Calculated properties

Calculations on RbTcF₆ in Fm-3m, cubic (biaxially strained by +3% in the (110) plane) with r2SCAN+rVV10 yield a V/N of 25.7 Å^3/atom.
Calculations on Si4GeSn3 in P2 (-1.2% uniaxial strain along [001]) with SOGGA yield a V/N of 24.9 Å^3/atom.
With MACE-MPA-0 (machine-learned potential), we obtain for Ca2AlGaTa2O10 in C2 a V/N of 13.3 Å^3/atom.
With hybrid DFT (HSE06), we obtain for HfRu₂Ga in P4/mmm, tetragonal a V/N of 15.0 Å^3/atom.